Q: What does r2SCAN+D3(BJ) give for vanadium incorporated on the yttrium sublattice (site 2 of 2) in YSi<sub>3</sub> (I4/mmm, no. 139) (1 in 8) (remark: doubtful)?
A: The substitution energy is 2.9 eV.